Simulation summary

We ran HSE06 on gallium replacing germanium (GaGe) (5-fold site) in La3Pd4Ge4 (space group C2/m) (1/12 substitution) and found that its substitutional energy is 0.10 eV.

When phosphorus replacing tellurium (PTe) in Pd2BiTe3 (space group P-3m1) (1/18 substitution) is calculated with TM (remark: doubtful: it includes the strain energy of another functional's geometry), the substitutional energy is 0.78 eV.

We ran r2SCAN on zirconium replacing tantalum (ZrTa) (6-fold site) in Ta3ZnC2 (space group P63/mmc) (1/24 substitution) and found that its substitutional energy is -0.59 eV.

When Cl substituting for S (site 1 of 3) in Ge2SSe (space group P3m1) (1 in 12) is calculated with LDA (remark: doubtful: it includes the strain energy of another functional's geometry), the substitutional energy is 0.37 eV.

When cadmium replacing silver (CdAg) (site 2 of 2) in Mg4Ag3Ga (space group P4/mmm) (1/12 substitution) is calculated with r2SCAN, the substitutional energy is 0.28 eV.

We ran vdW-DF-cx on In substituting for Si (13-fold site) in Zr5Si4 (space group P63/mcm) (1 in 16) (remark: doubtful: it includes the strain energy of another functional's geometry) and found that its substitutional energy is 1.44 eV.

When platinum replacing copper (PtCu) (6-fold site) in LaCu7O12 (space group Im-3) (1/14 substitution) is calculated with optB88-vdW (remark: doubtful: it includes the strain energy of another functional's geometry), the substitutional energy is -0.53 eV.

We ran PET-OMat-S (machine-learned potential) on silicon replacing aluminum (SiAl) (site 2 of 4) in ordered In0.2Al0.8P0.2As0.8 (space group Imm2) (1/20 substitution) and found that its substitutional energy is 1.19 eV.